DFT results

PBE+D3(BJ) run on HfSnVTe6 in P3m1 finished: magnetic moment per atom = 0.15 μB/atom
GGA-PBE run on Ba2ScSbO6 in P4/mmm, P4/mmm chemical order, 33% hetero-pairs finished: mass density = 6.202 g/cm^3, mean NN distance = 2.190 Å; vs lab value: Ba2ScSbO6 (tetragonal): density = 6.54 g/cm³
MACE-MPA-0 (machine-learned potential) run on AgNiAu2 in Pmm2, at 16 GPa finished: V/N = 14.9 Å³/atom
r²SCAN run on PbSb in P4/mmm finished: computed bandgap energy = 0.00 eV; vs lab value: PbSb (phase not stated): band gap = 0 eV (a metal, no gap)